Calculations on the oxygen-oxygen pair (O_i–O_i) in monoclinic ZrO2 [P2_1/c] (charge -2, atom: Zr with 9 O at 2.08 to 2.74 Å, 2.1 Å from the defect) with PBEsol ΔSCF on r2SCAN geometries (remark: such values missed their lab check, which had only other elements) yield a core-level Zr 3d binding-energy shift (relative to the perfect crystal) of -0.57 eV.